First-principles data

Compound, Space group, Functional, B0 [GPa]
Ag2MgP2S6, C2/c, r²SCAN, 31
Y₄NiTe₃, #65, r2SCAN+rVV10, 63